ωB97M-V//r2SCAN+rVV10 gives NH2 adsorbed on AlN(0001), with NH2 on three in four of the top Al atoms and NH3 on the rest (coverage 1.00 per nm², intact) (remark: not checked against measurements; the slab has an unscreened polarization field) an E_slab+ads − E_slab − E_ads,free of -0.16 eV.